Formula	Space group	Theory	Remark	Result	experimental value
Ga3InSb4	Amm2	BLYP	-	theoretical VBM–CBM gap 0.0 eV	Ga0.75In0.25Sb (alloy, F-43m): band gap 0.5 eV (polycrystal, 300 K, electrical and optical)
Ag2Bi2S3Se	C2	PBEsol	without LO-TO splitting	maximum zone-center phonon frequency (no LO-TO splitting) 262 cm^-1	-